DFT results

[HSE06-D3(BJ)//r²SCAN+rVV10] amorphous SiO2 with 4.1 OH per 100 Å² of surface, reaction O-H* + Ru(acac)2(CO)2 → O-Ru(acac)(CO)2* + Hacac (Ru(acac)2(CO)2 = bis(acetylacetonato)dicarbonylruthenium) at a full inhibitor layer of bis(dimethylamino)dimethylsilane (bound by SiMe2(NMe2)2 + H* → SiC4H12N* + C2H7N; 2.1 per nm²), less one molecule per cell,, surface cell area 1.45 nm² (remark: not checked against measurements; one patch of a glass that a learned potential made; the reference layer relaxed to a lower form; the slab has a lower form): TS energy relative to separated reactants = 0.58 eV, activation barrier from the adsorbed state = 1.76 eV, TS energy on the inhibited surface relative to that on the uninhibited surface, each at its best site = 0.98 eV, adsorbed-product state energy with respect to the isolated reactants = 0.02 eV, ΔEr for non-interacting reactants going to non-interacting products = 0.84 eV
[HSE06 on r²SCAN geometries] amorphous InGaZnO4 of low density (5.53 g/cm³), O atom (bonded to 2 Ga and 1 Zn; 3.68 Å from the defect) at an O vacancy holding two H (charge +2; as one H on metal and a hydroxyl; the missing O was bonded to 2 In and 1 Zn; nearest metals In at 2.1 Å, In at 2.1 Å, Zn at 2.6 Å, Zn at 3.6 Å and Zn at 3.6 Å) (remark: such values missed their lab check; a learned potential made the glass): ¹⁷O C_Q = 4.94 MHz